Compound & Space group & System & Functional & Remark & Result \\
\hline
SrTi2O5 & C2 & - & r²SCAN & signs depend on the cell's orientation & piezoelectric strain tensor component d34 5.5 pC/N; piezoelectric strain tensor component d36 3.0 pC/N \\
AuPO4 & C2/c & electrons & HSE06+SOC & - & thermoelectric power (TEP) at 600 K with doping of 1e+18 per cubic centimetre -768 μV K⁻¹; thermoelectric power (TEP) at 600 K with doping of 1e+19 per cubic centimetre -570 μV K⁻¹; thermoelectric power (TEP) at 600 K with doping of 1e+20 per cubic centimetre -372 μV K⁻¹; thermoelectric power (TEP) at 600 K with doping of 1e+21 per cubic centimetre -180 μV K⁻¹ \\